DFT results

r2SCAN ΔSCF run on sphalerite zinc(II) selenide, Cl_{Se}–Li_{Zn} complex, charge 0, atom: Cl with 1 Li at 2.46 Å and 3 Zn at 2.57 to 2.58 Å, part of the defect (remark: such values missed their lab check, which had only other elements) finished: Cl 2p XPS chemical shift vs. Cl on the Se site (q = +1) = -0.26 eV, initial-state contribution to the Cl 2p core-level shift relative to substitutional Cl on the Se site in charge state +1 = -0.42 eV, final-state relaxation contribution to the Cl 2p BE shift (reference: Cl on the Se sublattice at charge +1) = 0.16 eV
r2SCAN ΔSCF run on 4H-silicon carbide, B_{Si}–Cl_{C} complex, 4H polytype, charge +2, on the Si site with 4 C at 1.88 to 1.89 Å and the C site with 4 Si at 1.88 to 1.90 Å, atom: Cl with 3 Si at 2.24 to 2.25 Å and 1 B at 2.37 Å, part of the defect (remark: such values missed their lab check, which had only other elements) finished: Cl 2p XPS chemical shift vs. Cl on the C site (q = +3) = -0.70 eV, initial-state contribution to the Cl 2p core-level shift relative to substitutional Cl on the C site in charge state +3 = -0.77 eV, final-state relaxation contribution to the Cl 2p BE shift (reference: Cl on the C sublattice at charge +3) = 0.07 eV
r2SCAN ΔSCF run on cuprite (dicopper oxide), Cl_{O}–Cl_{O} complex, charge 0, atom: Cl with 6 Cu at 2.33 to 2.75 Å and 1 O at 2.84 Å, part of the defect (remark: such values missed their lab check, which had only other elements; less sure, as charge may have moved towards the hole) finished: Cl 2p XPS chemical shift vs. Cl on the O site (q = +1) = -3.11 eV, final-state relaxation contribution to the Cl 2p BE shift (reference: Cl on the O sublattice at charge +1) = -0.07 eV
HSE06 ΔSCF on r2SCAN geometries run on zinc-blende ZnS, Ag_{Zn}–Cl_{S} complex, charge 0, atom: Cl with 3 Zn at 2.47 Å and 1 Ag at 2.83 Å, part of the defect (remark: such values missed their lab check, which had only other elements) finished: Cl 2p XPS chemical shift vs. Cl on the S site (q = +1) = -0.58 eV
PBEsol ΔSCF on r2SCAN geometries run on alpha-aluminium oxide [No. 167], Cl_{O}–Zn_{Al} complex, charge 0, atom: Cl with 3 Al at 2.13 to 2.23 Å, 1 Zn at 2.35 Å and 6 O at 2.69 to 2.75 Å, part of the defect (remark: such values missed their lab check, which had only other elements) finished: Cl 2p XPS chemical shift vs. Cl on the O site (q = +1) = -0.79 eV